First-principles data

TiRu₄ (space group I4/m, #87) by r²SCAN → ρ(300 K) 42.4 micro-ohm cm
RbMgSbI₆ (space group P312, #149), at 8 GPa by r²SCAN → min. optical phonon freq. at Γ (imag. as negative) -41.44 1/cm, average ε∞ 5.443, static refractive index n(0) averaged over directions 2.333, extraordinary minus ordinary refractive index -0.094